Calculations on MgZn5Se6 [Cm] with GGA-PBEsol yield a longitudinal wave velocity of the polycrystalline aggregate of 4.357 km s⁻¹, a speed of sound (shear waves, polycrystal) of 2.235 km s⁻¹ and a Debye temperature derived from elastic moduli of 262.2 K.
With GGA-PBEsol, we obtain for VMo5Ni2 [P-4m2, no. 115] a longitudinal wave velocity of the polycrystalline aggregate of 6.491 km s⁻¹, a speed of sound (shear waves, polycrystal) of 3.402 km s⁻¹ and a Debye temperature derived from elastic moduli of 472.3 K.
With HSE06, we obtain for Hf2ZrZn3Al6 [C2/m] a longitudinal wave velocity of the polycrystalline aggregate of 5.780 km s⁻¹, a speed of sound (shear waves, polycrystal) of 3.559 km s⁻¹ and a Debye temperature derived from elastic moduli of 457.7 K.
Calculations on NaLiLaScTe4 [P2/m] with GGA-PBEsol yield a longitudinal wave velocity of the polycrystalline aggregate of 3.396 km s⁻¹, a speed of sound (shear waves, polycrystal) of 1.942 km s⁻¹ and a Debye temperature derived from elastic moduli of 209.1 K.
In the lab, RbCl (Fm-3m) shows a longitudinal speed of sound of 3.093 km/s (NaCl structure, polycrystal, derived from elastic constants and density, VRH average), a transverse speed of sound of 1.658 km/s (rock salt, 298 K, Hill average of single-crystal elastic constants, ultrasonic pulse) and a Debye temperature of 165 K (calorimetric, low-temperature limit). With r²SCAN, we obtain for B1 RbCl a longitudinal wave velocity of the polycrystalline aggregate of 3.177 km s⁻¹, a speed of sound (shear waves, polycrystal) of 1.734 km s⁻¹ and a Debye temperature derived from elastic moduli of 174.1 K.
With PET-OMat-S (machine-learned potential), we obtain for Na3SH [Pm-3m, no. 221] a longitudinal wave velocity of the polycrystalline aggregate of 5.474 km s⁻¹, a speed of sound (shear waves, polycrystal) of 3.377 km s⁻¹ and a Debye temperature derived from elastic moduli of 428.0 K.
With MACE-MPA-0 (machine-learned potential), we obtain for K3SeO4H [P-43m, no. 215] a longitudinal wave velocity of the polycrystalline aggregate of 3.783 km s⁻¹, a speed of sound (shear waves, polycrystal) of 2.231 km s⁻¹ and a Debye temperature derived from elastic moduli of 269.5 K.
With GGA-PBEsol, we obtain for AcLaTl2Se2S2 [P2/m, no. 10] a longitudinal wave velocity of the polycrystalline aggregate of 3.179 km s⁻¹, a speed of sound (shear waves, polycrystal) of 1.747 km s⁻¹ and a Debye temperature derived from elastic moduli of 185.5 K.
Calculations on CsRbAuI [F-43m, no. 216] with PET-MAD-S 1.6+D3(BJ) (machine-learned potential) yield a longitudinal wave velocity of the polycrystalline aggregate of 2.140 km s⁻¹, a speed of sound (shear waves, polycrystal) of 1.173 km s⁻¹ and a Debye temperature derived from elastic moduli of 113.0 K.
Calculations on ZrIr2In [I4/mmm, no. 139] with GGA-PBEsol yield a longitudinal wave velocity of the polycrystalline aggregate of 4.842 km s⁻¹, a speed of sound (shear waves, polycrystal) of 2.551 km s⁻¹ and a Debye temperature derived from elastic moduli of 331.7 K.
With HSE06, we obtain for Cu3SbS4 [P-43m, no. 215] a longitudinal wave velocity of the polycrystalline aggregate of 4.886 km s⁻¹, a speed of sound (shear waves, polycrystal) of 2.553 km s⁻¹ and a Debye temperature derived from elastic moduli of 315.1 K.
Calculations on ordered Sc3SiTe0.5Se1.5 [C2, no. 5] with GGA-PBEsol (remark: doubtful: it relaxed to a cell whose proportions differ from the given one's by over 8%) yield a longitudinal wave velocity of the polycrystalline aggregate of 5.712 km s⁻¹, a speed of sound (shear waves, polycrystal) of 3.348 km s⁻¹ and a Debye temperature derived from elastic moduli of 403.7 K.
Calculations on Sr2CuIn3 [Cm, no. 8] with GGA-PBEsol yield a longitudinal wave velocity of the polycrystalline aggregate of 3.509 km s⁻¹, a speed of sound (shear waves, polycrystal) of 1.950 km s⁻¹ and a Debye temperature derived from elastic moduli of 216.9 K.
Calculations on Ag3Au3TaNbS8 [C222, no. 21] with GGA-PBEsol yield a longitudinal wave velocity of the polycrystalline aggregate of 3.158 km s⁻¹, a speed of sound (shear waves, polycrystal) of 1.723 km s⁻¹ and a Debye temperature derived from elastic moduli of 194.0 K.
With GGA-PBEsol, we obtain for MnHfH6 [R-3m, no. 166] a longitudinal wave velocity of the polycrystalline aggregate of 4.549 km s⁻¹, a speed of sound (shear waves, polycrystal) of 1.800 km s⁻¹ and a Debye temperature derived from elastic moduli of 328.1 K.
With GGA-PBEsol, we obtain for HfRuTi2N2 [Pm, no. 6] a longitudinal wave velocity of the polycrystalline aggregate of 6.319 km s⁻¹, a speed of sound (shear waves, polycrystal) of 3.390 km s⁻¹ and a Debye temperature derived from elastic moduli of 487.9 K.